First-principles data

1. CuGaGe2P4 in P-42c, no spin: r2SCAN+rVV10 formation energy -0.2 eV/atom